DFT results

At the the Boltzmann equation for a metal (r²SCAN, scaled by Ziman's formula, with PBEsol's spin-orbit correction) level, TaSiP (P4/nmm, #129) (spin-orbit: if heavy) shows a phonon-limited resistivity at 77 K from the Ziman formula (r2SCAN, including any spin-orbit correction) of 6.18 μΩ-cm.
According to the Boltzmann equation for a metal (r²SCAN, scaled by Ziman's formula, with PBEsol's spin-orbit correction), C36 TaZn2 has a phonon-limited resistivity at 77 K from the Ziman formula (r2SCAN, including any spin-orbit correction) of 5.00 μΩ-cm.
At the the Boltzmann equation for a metal (r²SCAN, scaled by Ziman's formula, with PBEsol's spin-orbit correction) level, Hf4Ni3CuSn4 (P-43m, #215) (spin-orbit: if heavy) shows a phonon-limited resistivity at 77 K from the Ziman formula (r2SCAN, including any spin-orbit correction) of 3.46 μΩ-cm.
At the the Boltzmann equation for a metal (r²SCAN, scaled by Ziman's formula, with PBEsol's spin-orbit correction) level, Hf2GaC (P6_3/mmc, #194) (spin-orbit: if heavy) shows a phonon-limited resistivity at 77 K from the Ziman formula (r2SCAN, including any spin-orbit correction) of 3.41 μΩ-cm.
At the the Boltzmann equation for a metal (r²SCAN, scaled by Ziman's formula, with PBEsol's spin-orbit correction) level, MgIr8Al7 (R-3m, #166) shows a phonon-limited resistivity at 77 K from the Ziman formula (r2SCAN, including any spin-orbit correction) of 0.28 μΩ-cm.
At the the Boltzmann equation for a metal (r²SCAN, scaled by Ziman's formula, with PBEsol's spin-orbit correction) level, Hf2As3Se (P4mm, #99) (spin-orbit: if heavy) shows a phonon-limited resistivity at 77 K from the Ziman formula (r2SCAN, including any spin-orbit correction) of 3.00 μΩ-cm.
According to the Boltzmann equation for a metal (r²SCAN, scaled by Ziman's formula, with PBEsol's spin-orbit correction), Sc2SnTe (R-3m, #166) (spin-orbit: if heavy) has a phonon-limited resistivity at 77 K from the Ziman formula (r2SCAN, including any spin-orbit correction) of 3.58 μΩ-cm.
According to the Boltzmann equation for a metal (r²SCAN, scaled by Ziman's formula, with PBEsol's spin-orbit correction), ScHf7Os8 (P4/mmm) has a phonon-limited resistivity at 77 K from the Ziman formula (r2SCAN, including any spin-orbit correction) of 0.57 μΩ-cm.